Computed values

Within r2SCAN+rVV10, MnS2 (P-3m1) (at 600 K) is found to have a Λ_median of heat-carrying phonons of 30 nm, a thermal-conductivity-weighted median phonon group velocity of 3.2 km/s and a κ-weighted median phonon relaxation time of 7.4 ps. tetragonal Zn3BeO4 (I-42m) (temperature: 300 K) was studied in r²SCAN, where its κ_ph ∥ a equals 24 W m-1 K-1, its LTC along the b-axis equals 24 W m-1 K-1 and its κ_L along c equals 22 W m-1 K-1.